DFT results

an O vacancy with added N near the interface of amorphous HfO2 on amorphous InGa3Zn2O8, 0.7 Å into the amorphous InGa3Zn2O8 from interface 1 by r2SCAN meta-GGA (remark: one site in one model; the glass itself may hold the carrier; includes a wider rearrangement of the stack; an unsure charge correction; the same calculation in HSE06 missed its lab check) => transition level above valence band of amorphous InGa3Zn2O8 (+5/+3) 1.01 eV
O interstitial near the amorphous Al$_2$O$_3$/amorphous InGa$_3$Zn$_2$O$_8$ interface, 5.8 Å into the amorphous InGa3Zn2O8 from interface 1, bonded to 1 O at charge +2, bonded to 1 Ga + 2 In + 1 Zn at charge -2 by HISS (remark: one site in one model; the same calculation in HSE06 missed its lab check) => transition level above valence band of amorphous InGa3Zn2O8 (+2/+1) 1.28 eV